Simulation summary

With GGA-PBEsol, we obtain for the (100) surface of CeIr2P2 [P4/nmm] (4.1 Å film) a mean nearest-neighbor separation of 2.408 Å, a geometric slab thickness excluding atomic radii of 2.592 Å and a shortest interatomic contact of 2.294 Å.
With rev-vdW-DF2, we obtain for TaNbS4 [#187] (remark: doubtful) an average DOS within approximately ±0.4 eV of the Fermi level of 0.671 states/eV per atom.
With GGA-PBEsol, we obtain for the (11-20) surface of wurtzite BeO [P63mc] (8.1 Å film) a specific surface energy of 1.58 J m-2.
Calculations on the (311) surface of CoCu2 [Fm-3m] (8.2 Å film) with GGA-PBEsol yield a mean nearest-neighbor separation of 2.376 Å, a geometric slab thickness excluding atomic radii of 5.731 Å and a shortest interatomic contact of 2.321 Å.
Calculations on Nb2W3(110) surface [#12] (4.3 Å slab) with AM05 (remark: doubtful: it includes the strain energy of another functional's geometry) yield a specific surface energy of 3.50 J m-2.
With r²SCAN, we obtain for the neutral In vacancy (V_In) (site 2 of 6) in In6P5Sb [#1] (supercell of 36 atoms) a calculated electronic gap between occupied and empty levels of 0.000 eV.
With GGA-PBE, we obtain for GaAl2P2As(11-20) surface [#156] (3.9 Å slab) a calculated direct gap Eg,dir of 2.163 eV.
Calculations on a neutral Te-on-Sb antisite (site 2 of 2) in SnGeSb4Te8 [C2/m] (42-atom cell, from the pure elements) with DFT-LDA (remark: doubtful: it includes the strain energy of another functional's geometry) yield a formation enthalpy of 0.78 eV.
With HSE, we obtain for Cs3Rb3Cl3IBr2 [#35] a calculated direct gap Eg,dir of 5.504 eV.
With PET-OMat-S (machine-learned potential), we obtain for a (0001)-oriented surface of low quartz (silicon dioxide) (7.3 Å slab) a specific surface energy of 2.24 J m-2. Measurements on SiO2 (quartz, P3121) find a mean surface energy of 0.78 J/m² (powder).
Calculations on a 2D sheet of WMoTe4 with GGA-PBE yield an ionization energy of 4.71 eV.
With PBE+D3(BJ), we obtain for Br-site S (S_Br) in gold monobromide [#138] (+1.2% (001) epitaxial strain, dopant fraction 1/16) an a-axis length of 4.256 Å, a unit-cell edge length c of 12.01 Å, a doped-site bond distance d_avg, averaged over the 2 nearest neighbours of 2.270 Å and a ΔV_atom/V_atom of -1.145 %.
With r²SCAN, we obtain for Ta2NbC3(001) surface [#71] (4.7 Å slab) a calculated energy gap of 0.00 eV.
With GGA-PBEsol, we obtain for indium(III) antimonide-I(110) surface (9.4 Å slab) an E_vac − E_CBM of 3.71 eV. In the lab, the (110) surface of InSb (F-43m) shows an electron affinity of 4.59 eV (single crystal, (110) face, photoelectric threshold minus gap).
With DFT-LDA, we obtain for the (100) surface of Ga3Al2P2As3 [Imm2] (6.0 Å film) a calculated direct gap Eg,dir of 0.658 eV.
With rev-vdW-DF2, we obtain for tungsten(110) surface [#229] (13.4 Å slab) a specific surface energy of 3.63 J m-2. Experimentally, W (Im-3m) has a mean surface energy of 2.8 J/m² (solid-vapor surface).
Calculations on TiSTe [#156] with PBE+D3(BJ) yield an average DOS within approximately ±0.4 eV of the Fermi level of 0.437 states/eV per atom.
Calculations on a neutral Si-on-N antisite (Si_N) in willemite-II silicon nitride [#220] (supercell of 28 atoms, under nitrogen-rich conditions) with PET-OMat-S+D3(BJ) (machine-learned potential) yield a formation enthalpy of 9.64 eV.
Calculations on Hf3C2N(001) surface [#71] (14.6 Å slab) with GGA-PBEsol yield an average DOS within approximately ±0.2 eV of the Fermi level of 0.354 states/eV per atom.
Calculations on D03 Fe3Ni(110) surface (7.9 Å slab) with GGA-PBE yield an average DOS within approximately ±0.2 eV of the Fermi level of 1.054 states/eV per atom, a spin polarization near the Fermi level of -56.44 % and a maximum local spin moment of 2.830 Bohr magnetons.
With GGA-PBEsol, we obtain for AlIn2Ga3As6(10-10) surface [#157] (12.3 Å slab) an E_vac − E_CBM of 3.98 eV.
Calculations on SrGaAl2As [P3m1] with r²SCAN yield an a-axis length of 4.236 Å and a unit-cell edge length c of 7.534 Å.
With GGA-PBE, we obtain for the neutral Cd vacancy (V_Cd) in CdSiH6 [#148] (supercell of 32 atoms) an average DOS within approximately ±0.4 eV of the Fermi level of 0.148 states/eV per atom.
Calculations on a neutral Pt self-interstitial (Pt_i) in platinum(IV) sulfide [#164] (supercell of 27 atoms) with r2SCAN+rVV10 (remark: doubtful: it relaxed to a cell whose proportions differ from the given one's by over 8%) yield a calculated electronic gap between occupied and empty levels of 0.000 eV.
Calculations on the neutral Br vacancy (V_Br) in Sr4SiIBr3 [#215] (supercell of 36 atoms) with HSE03 yield a maximum local spin moment of 0.010 Bohr magnetons.
Calculations on wurtzite zinc(II) oxide [#186] with optB88-vdW yield a calculated largest eigenvalue gap in the neighborhood of the Fermi level of 0.792 eV and a calculated electronic gap between occupied and empty levels of 0.792 eV. Measurements on it find a band gap of 3.2 eV (bulk).
With optB88-vdW, we obtain for cubic indium(III) nitride(110) surface (5.3 Å slab) an E_vac − E_CBM of 4.65 eV. Experimentally, InN (P63mc) has an electron affinity of 5.8 eV.
With DFT-LDA, we obtain for the (110) surface of bcc Fe [Im-3m] (3.9 Å film) a magnetic moment of 2.45 Bohr magnetons per atom.
With revPBE+D3(BJ), we obtain for a neutral In self-interstitial (In_i) in In3GaSe2S2 [#156] (32-atom supercell, referenced to the pure elements) (remark: doubtful: it includes the strain energy of another functional's geometry) a formation enthalpy of 1.46 eV.
Calculations on Cu2ZrP2(0001) surface [#164] (12.2 Å slab) with LDA (VWN) yield an average DOS within approximately ±0.2 eV of the Fermi level of 0.188 states/eV per atom.
With SevenNet-0 (machine-learned potential), we obtain for the (110) surface of TaWO4 [I41md] (9.8 Å film) a specific surface energy of 0.96 J m-2.
Calculations on the neutral In vacancy (V_In) (site 2 of 2) in In2YAlN4 [#156] (32-atom supercell, +1.5% in-plane biaxial strain, (0001)-oriented in the ordered crystal's frame) with GGA-PBE yield a mean outward displacement of first-shell atoms from the defect site of 0.255 Å and a maximum atomic displacement in the host lattice of 0.371 Å.